Computed values

Br3Ga2P3Si2, nanosheet by mTASK (remark: doubtful) → ionisation energy 6.2 eV
Al2AsGa4Sb5 [#5], (001) in-plane biaxial strain of +0.5% by DFT (PBEsol) → V/N 28 Å³/atom